Calculated properties

HfTiCu2Ge2 in I4mm, +3.6% biaxial strain in the (110) plane, other dimensions held by SevenNet-0 (machine-learned potential) → strain-induced change in total energy 30.21 meV/atom, mean biaxial stress (tension positive) 8.128 GPa
VNb₂TaC₄ (vanadium niobium tantalum carbide) in R3m, ε_[0001] = +1%, uniaxial by r2SCAN → theoretical electronic band gap 0.00 eV